formula; space group; system; functional; remark; eQV_zz/h (⁶⁷Zn) [MHz]; net unpaired spin inside the atomic Voronoi polyhedron [electrons]
wurtzite ZnO; P63mc; N on O's site next to a vacancy of O, charge 0, spin 1/2, about Cs symmetry, nucleus: Zn with 3 O at 1.94 to 1.95 Å, with the most spin, mean of 2 alike; DD-PBE0 on HSE06 geometries; this charge is never the stable one; 38.5; 0.183